Simulation summary

spin-polarised G0W0@r2SCAN (with PBE+U's spin-orbit coupling added) predicts that CrSeI (No. 59) (start: r²SCAN) has a r2SCAN+G0W0 band gap with SOC of 1.07 eV, a CBM exchange splitting Δex (G₀W₀/r²SCAN + SOC) of 1.24 eV and an onset of unoccupied d states measured from the conduction band bottom (G0W0+SOC, r2SCAN starting point) of 0.00 eV.

HSE06+D3 predicts that Sn(NH2)F (No. 11) has a theoretical direct band gap of 3.36 eV and a ρ_calc of 4.39 g cm⁻³.

r2SCAN meta-GGA gives CaAlSnN3 (No. 160) an effective mass of electrons of 0.49 m_e.

r2SCAN meta-GGA gives GdNiH3 (No. 63) a maximum zone-center phonon frequency without the nonanalytic correction of 1444 cm^-1, a lowest optic-mode frequency ω_opt,min of 103 cm^-1 and a H vibrational wavenumber (in phase with its own images) of 1072 cm^-1.